Computed values

gaseous WF5(SMe), name: pentafluoro(methanethiolato)tungsten | ωB97X-D3(BJ) | min. W-F distance (centre to ligand): 1.832 angstrom | longest center-to-ligand W–F distance: 1.869 angstrom | W-S internuclear distance: 2.316 angstrom | minimum F-W-F angle: 84 degrees | largest fluorine–tungsten–fluorine bond angle: 170 degrees | smallest F–W–S valence angle: 84 degrees
C2H6 adsorbed on bare NiAl(110), coverage 1.08 per nm², intact | r²SCAN+rVV10 | q_ads (Bader, net): -0.04 e | work function shift upon adsorption: -0.11 eV
sapphire (alumina), complex of an O vacancy and a Ge dopant on an Al site, charge -2, spin 1/2, about C1 symmetry, nucleus: O with 3 Al at 1.77 to 1.85 Å, 2.41 Å from the atom with the most spin | r²SCAN on HSE06 geometries | electric quadrupole interaction constant eQV_zz/h of O-17: 2.40 MHz | net spin within the atom's Voronoi cell: 0.098 electrons
amorphous SiO2 with 4.1 OH per 100 Å² of surface, reaction O-H* + Ru(tmm)(CO)3 → O-Ru(CO)3(tmm·H)* (Ru(tmm)(CO)3 = tricarbonyl(trimethylenemethane)ruthenium) at a full inhibitor layer of pivalic acid (bound by tBuCOOH + OH* → C5H9O2* + H2O; 2.8 per nm²), 1.45 nm² cell | r²SCAN+rVV10 (remark: one patch of a glass that a learned potential made; the slab has a lower form) | q_B(reacting O, TS) from Bader charge analysis: -1.52 e | q_B(reacting H, TS) from Bader charge analysis: 0.26 e | q_B(reacting Ru, TS) from Bader charge analysis: 0.96 e | q_B(reacting C, TS) from Bader charge analysis: -0.19 e
amorphous AlN, reaction Al-N + H2O → Al-OH + H-N of one molecule with one Al-N bond, at one 2.04 Å bond picked for a low transition state, with the attacked Al bonded to 4 N, and the leaving N to 4 Al at angles of 87°, 114° and 116° to the bond, with the molecule beside it, before it reacts | r²SCAN+rVV10 (remark: a learned potential made the glass) | Bader charge on the attacked Al atom: 2.43 e | net atomic charge of the leaving N from Bader analysis: -2.37 e | Bader charge of the oxygen from the molecule: -1.45 e | atoms-in-molecules (AIM) net charge of the transferred hydrogen: 0.63 e
thermal ALD of Ni2Si on Ni-terminated δ-Ni2Si(100) (axes b < a < c) from Ni(tmeda)Cl2, then SiH3Cl, doses: 10 Pa for 2 s then 100 Pa for 10 s, with 5 s purges, tmeda: tetramethylethylenediamine | a mean-field microkinetic model on optB88-vdW//rev-vdW-DF2 (worse than guessing on published processes) (remark: this model missed its lab check; growth from the precursor alone may be false; the model has no sink for the precursor's carbon, so any that stays limits growth; some by-products' volatility is assumed; saturation is unsure, as dense layers rebuild the surface; self-limited growth, off the film's composition; the amount may depend on the film's assumed reach) | net number of Ni atoms deposited per unit area per cycle at 100 °C: 24 atoms/nm² | net number of Si atoms deposited per unit area per cycle at 100 °C: 48 atoms/nm² | net number of Ni atoms deposited per unit area per cycle at 200 °C: 29 atoms/nm² | net number of Si atoms deposited per unit area per cycle at 200 °C: 58 atoms/nm²
GaF3 in amorphous form, reaction Ga(hfac)* + F* + Hhfac(g) → Ga(hfac)2* + HF(g) at a top Ga atom (originally bonded to 5 F), 1.39 nm² cell | rev-vdW-DF2//r²SCAN+rVV10 (remark: not checked against measurements; crowded by its periodic images; one site of one small amorphous model) | ligand uptake energy (negative = exothermic): 0.27 eV
the gas-phase dissociative ionization e⁻ + TiCl2(NH2) → TiCl(NH2)⁺ + Cl + 2 e⁻ | B2GP-PLYP-D3(BJ)//ωB97X-D3(BJ) (remark: not checked against measurements) | 0 K thermochemical limit for the reaction: 12.00 eV
gas-phase reaction As(NEt2)3 → As(NEt2)2 + NEt2 | ωB97M(2)//PBE0-D3(BJ) (remark: not checked against measurements) | bond dissociation enthalpy at 298 K: 239.3 kJ/mol
short-circuited Cr(001)/PbTiO3(001)/Cr(001) capacitor with a tetragonal P4mm film, 17 cation planes thick, ending in PbO, bcc Cr strained to fit the film, abrupt single-domain model, at the interface that the polarization points toward | r²SCAN+rVV10 (remark: not checked against measurements) | number of contacts per unit area between film O and electrode Cr atoms: 6.6 per nm² | min. contact length (film O to electrode Cr): 1.99 angstrom | mean interfacial bond length between film O and electrode Cr: 1.99 angstrom | number of contacts per unit area between film Pb and electrode Cr atoms: 33.2 per nm² | min. contact length (film Pb to electrode Cr): 2.58 angstrom | mean interfacial bond length between film Pb and electrode Cr: 3.21 angstrom
L12 ScGa3 | PBEsol + Boltzmann transport (remark: the same calculation in r2SCAN missed its lab check) | resistivity due to electron-phonon scattering at 295 K: 11.8 μΩ-cm | resistivity due to electron-phonon scattering at 373 K: 15.1 μΩ-cm | resistivity due to electron-phonon scattering at 673 K: 26.8 μΩ-cm
entrance-channel complex of the gas-phase Al(CH3)3 + Si(NH2)(OSiH3)3 → Al(NHSi(OSiH3)3)(CH3)2 + CH4 reaction, singlet; second reactant: a molecular model of an amino group on oxide; surface modeled: silicon oxynitride | ωB97X-D3(BJ) | separation of the hydrogen and carbon atoms between which the reaction forms a bond: 2.94 angstrom | Mayer bond order (MBO) of the H–C bond created during the reaction: 0.00
single F adsorbate per surface cell on the (010) surface of MnP-type NiSi, 114 Å² surface cell | DFT-r2SCAN | mean length of the Si–F bonds joining the added atoms to the substrate: 1.61 angstrom
CaF2(111), reaction Ca(acac)* + F* + Sn(acac)2(g) → Ca(acac)2* + SnF(acac)(g) at a top Ca atom (originally bonded to 7 F), 1.52 nm² cell | RPBE//r²SCAN+rVV10 (remark: not checked against measurements; crowded by its periodic images) | ligand uptake energy (negative = exothermic): 0.76 eV
wurtzite-type GaN with magnesium substituted on 25% and tin on 25% of the cation sites, stress-free, one quasi-random Ga24Mg12Sn12N48 cell | DFT-r2SCAN (remark: not checked against measurements) | static dielectric tensor component ε_11 = ε_22 at constant strain (3 ∥ c): 10.44 | κ_33 (static, fixed strain): 11.76
otherwise hydrogen-covered silicon (110) face, band of the Si-H stretch of SiH bonded to three Si (4 modes per cell) at the reacting site after the step SiHCl3(g) → SiCl3* + H* (at two bonded surface atoms (bare Si and bare Si)), 1.3 nm² cell | rev-vdW-DF2 (remark: not checked against measurements; the product may have lower forms) | IR intensity per cell from the dynamic dipole normal to the surface: 18 km/mol
amorphous multicomponent oxide with In, Ga and Zn cations in a mole ratio of 1:3:2, O atom (bonded to 1 In and 2 Ga; 3.37 Å from the defect) at interstitial H (charge -1; as a hydroxyl; nearest metals Zn at 2.5 Å, In at 2.7 Å, Ga at 2.8 Å, In at 2.8 Å and In at 3.0 Å) | HSE06 on r²SCAN geometries (remark: such values missed their lab check; a learned potential made the glass; metals trap two of the electrons, and in HSE06 such forms are almost never as stable as charge +1; includes a lasting rearrangement of the glass) | oxygen-17 quadrupolar coupling C_Q: 5.22 MHz
amorphous multicomponent oxide with In, Ga and Zn cations in a mole ratio of 1:1:2, O atom (bonded to 1 Ga and 2 Zn; to 2 Ga and 1 Zn without the defect; 3.24 Å from the defect) at an O vacancy (charge +2; the missing O was bonded to 1 In, 1 Ga and 2 Zn; nearest metals Zn at 2.4 Å, In at 2.5 Å, Zn at 2.7 Å, Zn at 2.9 Å and Ga at 3.0 Å) | LAK on r²SCAN geometries (remark: such values missed their lab check; a learned potential made the glass; includes a lasting rearrangement of the glass) | oxygen-17 quadrupolar coupling C_Q: 4.69 MHz
bare tungsten(110), reaction [C5H4N]* + Ru(EtCp)2 → EtCp* + [C5H4N]Ru(EtCp)* (Ru(EtCp)2 = bis(ethylcyclopentadienyl)ruthenium) at a full inhibitor layer of pyridine (bound by pyridine → C5H4N* + ½ H2; 4.7 per nm²), less one molecule per cell,, 1.48 nm² cell, gas at 10 Pa | transition-state theory on r²SCAN+rVV10 (remark: not checked against measurements; from a constrained structure, not a true saddle; the final products' energy is unknown; with estimated vibrations) | common logarithm of the net per-site reaction rate in s⁻¹ at 150 °C, competition from other reactions ignored: -26.1 | common logarithm of the net per-site reaction rate in s⁻¹ at 250 °C, competition from other reactions ignored: -21.2 | common logarithm of the net per-site reaction rate in s⁻¹ at 350 °C, competition from other reactions ignored: -18.0
copper dialuminide (CuAl2) [I4/mcm], free-standing 0.65 nm diameter [001] nanowire, 11 atoms per repeat, as Al7Cu4, 300 K, current along the wire | PBEsol on rescaled r²SCAN geometries (remark: not checked against measurements; partly reconstructed from the ideal cut) | Sharvin conductance at a Fermi-level offset of -0.2 eV: 2.96 G₀ | Sharvin conductance at a Fermi-level offset of -0.1 eV: 2.99 G₀ | Sharvin conductance at a Fermi-level offset of +0.1 eV: 2.31 G₀ | Sharvin conductance at a Fermi-level offset of +0.2 eV: 0.448 G₀
the first transition state in the aqueous cleavage of the Si-N bond of Si(NH2)F2-NHSiH3 (a cluster model of silicon nitride) by HF with H3O⁺, 3 further explicit waters, etchant at 1 mol/L, its parts already together, associative path; at this point: Si-O forms and H transfer | B3LYP-D4/C-PCM | Si-N bond distance (bond to the leaving group): 1.675 angstrom | imaginary-mode frequency ν_i (magnitude): 155 cm^-1 | length of the forming Si–O bond: 2.331 angstrom | angle of the bond being formed to the leaving-group bond: 86 degrees
diamond-cubic germanium, Mg at a substitutional site | DD-RSH-CAM | nearest-neighbor Mg-Ge distance (charge state 0): 2.49 angstrom | Δr(Mg) from the lattice site, q = 0: 0.24 angstrom | nearest-neighbor Mg-Ge distance (charge state -1): 2.48 angstrom | Δr(Mg) from the lattice site, q = -1: 0.18 angstrom
V_O near the HfO2/Si(001) interface, 2.7 Å into the amorphous HfO2 from interface 1, the upper (001) face of Si against HfO2, at a site bonded to 3 Hf | TASK (remark: one site in one model; shallow levels aren't counted; a nearby site is lower; a lower state of another sort isn't counted; a lower structure may be missing) | single stable charge state over the full range of E_F in the Si gap: 2 e
HfO2/SiO2 on Si(001) (model 2), Si atom (bonded to 3 Si at 2.37 to 2.42 Å; 0.0 Å from the defect's centre; 0.3 Å into the Si from the Si/SiO2 interface at the channel's lower face) at a Si dangling bond (backed by three Si) (charge -1; 0.3 Å into the Si from the Si/SiO2 interface at the channel's lower face) in a stack | r²SCAN ΔSCF on HSE06 geometries (remark: atoms' shifts narrowly missed their lab check; one small model of the interface; the frozen core made Si's shifts 12% too large in test molecules) | silicon 2p core-electron binding energy relative to its average inside the Si with the defect absent: -1.42 eV